With r2SCAN meta-GGA, we obtain for monoclinic zirconium vanadium carbide ZrVC2 (No. 12) (+0.8% [100] uniaxial strain) a V/N of 11.0 Å³/atom. With DFT (PBEsol), we obtain for triclinic CHfSiO6 (No. 1) a V/N of 11.8 Å³/atom. Calculations on tetragonal barium zirconium titanium oxide Ba2ZrTiO6 (No. 99) with SevenNet-0 (machine-learned potential) yield a V/N of 14.3 Å³/atom. Calculations on rhombohedral gallium aluminum oxide GaAl3O6 (No. 155) (R32 chemical order, 38% hetero-pairs) with DFT (PBE) yield a V/N of 9.1 Å³/atom. Calculations on TaSiC2 (Pm) with DFT (PBE) yield a V/N of 12.4 Å³/atom. Calculations on monoclinic Sn2Hf2Se3S5 (No. 8) with SevenNet-l3i5+D3(BJ) (machine-learned potential) yield a V/N of 23.4 Å³/atom. With DFT (PBEsol), we obtain for hexagonal intermetallic Sr5Bi3 (No. 193) (+0.75% [11-20] uniaxial strain) a V/N of 37.4 Å³/atom. Calculations on monoclinic Al2Ga2N2AsP (No. 3) with MACE-MPA-0 (machine-learned potential) (remark: doubtful: it relaxed to a cell whose proportions differ from the given one's by over 8%) yield a V/N of 15.8 Å³/atom.